Simulation summary

Task: estimate the r2SCAN ΔSCF on r2SCAN+rVV10 geometries result for a C atom (in C12H29N3Ta; bonded to N and 3 C) of the adsorbed product of the step O-H* + Ta(NtBu)(NEt2)3 → O-Ta(NtBu)(NEt2)2* + HNEt2 on hydroxylated monoclinic HfO2(001), with 7.6 bridging OH per nm² (coverage 0.95 per nm²) (remark: not checked against measurements; the product may have lower forms).
Answer: core-level C 1s binding-energy shift (relative to C bonded to N and 3 C in gaseous Ta(NtBu)(NEt2)3) -0.19 eV, initial-state part of the C 1s shift (relative to C bonded to N and 3 C in gaseous Ta(NtBu)(NEt2)3) 0.68 eV and final-state (screening) part of the C 1s shift (relative to C bonded to N and 3 C in gaseous Ta(NtBu)(NEt2)3) -0.87 eV

Task: estimate the r2SCAN ΔSCF on r2SCAN+rVV10 geometries result for a C atom (in C2H6AlO; bonded to 3 H and O) of the adsorbed product of the step O-AlMe2* + H2O2 → O-AlMe(OMe)* + H2O (earlier: AlMe3 monomer binds at O-H and loses Me as CH4) on hydroxylated α-Al2O3(0001) (15.3 bridging OH/nm²) (adsorption density 0.73 nm⁻²) (remark: not checked against measurements; the product may have lower forms).
Answer: core-level C 1s binding-energy shift (relative to C bonded to 3 H and Al in gaseous AlMe3) 1.04 eV, initial-state part of the C 1s shift (relative to C bonded to 3 H and Al in gaseous AlMe3) 1.35 eV and final-state (screening) part of the C 1s shift (relative to C bonded to 3 H and Al in gaseous AlMe3) -0.31 eV